- Ag2ZnBr4 (space group I-4), on the lattice of Ag2ZnCl4: r²SCAN calculated energy gap 2.43 eV
- SSe5Zr3 (space group No. 156), +1% biaxial strain in the (0001) plane: HSE06+D3(BJ) calculated energy gap 0.72 eV